At the DFT-PBEsol level, Co2BiO6 (P-31m) shows a bulk modulus of 138 GPa.
According to DFT-PBEsol, Ti4CrPd3 (P4/mmm) has a bulk modulus of 172 GPa.
According to DFT-PBEsol, Rb2NaRhCl6 (P-3m1) has a bulk modulus of 11 GPa.
At the DFT-r2SCAN level, Mn4Fe2PtNi3 (P4mm) (remark: doubtful: it relaxed to a cell whose proportions differ from the given one's by over 8%) shows a bulk modulus of 150 GPa.